With DFT (PBEsol), we obtain for a rutile cell of 8 TiO2 formula units with 2 Ti replaced with Ga and 1 O atom removed ((110) film, 0% biaxial misfit strain, most stable of the configurations tested, P1 phase, ideal rutile frame with a ≤ b, mechanically clamped single domain at 0 K) (remark: the same calculation in r2SCAN+rVV10 missed its lab check; functionals disagree on whether it's polar; for one orientation of the dopants; the cell is polar, so this may be a frozen ferroelectric's response; undoped rutile TiO2 comes out much too soft) a lowest principal static permittivity of 56.0, a middle principal static permittivity of 93.4 and a highest principal static permittivity of 133.
Calculations on TiO2:Ce (rutile, 2 Ce_Ti in 8 f.u.) (one quasi-random cell, stress-free, space group P1, the ideal rutile cell's axes a ≤ b, single domain at 0 K and fixed strain) with DFT (PBEsol) (remark: the same calculation in r2SCAN+rVV10 missed its lab check; the rutile cell is partly reconstructed; the cell is polar, so this may be a frozen ferroelectric's response; undoped rutile TiO2 comes out much too soft) yield a lowest principal static permittivity of 57.3, a middle principal static permittivity of 60.9 and a highest principal static permittivity of 74.5.